Simulation summary

Compound & Space group & Method & Remark & Formation energy from the elements [eV/atom] \\
\hline
HfZrO & P3m1 & WC & doubtful: it includes the strain energy of another functional's geometry & -1.89 \\
ordered Ta0.5Nb0.5W0.5Mo0.5 & P4mm, no. 99 & r²SCAN & - & -0.12 \\
CuF6LiNa & P312, no. 149 & r²SCAN+D3(BJ)-ATM & doubtful: it includes the strain energy of another functional's geometry & -2.14 \\
Ba2P & Fd-3m & MS-PBEl & doubtful: it includes the strain energy of another functional's geometry & -0.95 \\